Computed values

Task: estimate the r2SCAN-D4//PBE0-D3(BJ) result for gaseous Mo(acac)3 (acac: acetylacetonato).
Answer: quartet-to-broken-symmetry-doublet energy difference 50.7 kJ/mol

Task: estimate the r2SCAN-D4//PBE0-D3(BJ) result for gaseous TaF2 (remark: a ground state's spin is unsure).
Answer: quartet-to-broken-symmetry-doublet energy difference 12.3 kJ/mol

Q: What does ωB97M(2)//PBE0-D3(BJ) give for gaseous ZrI (remark: spin-orbit coupling is treated only roughly)?
A: The quartet-to-broken-symmetry-doublet energy difference is 17.1 kJ/mol.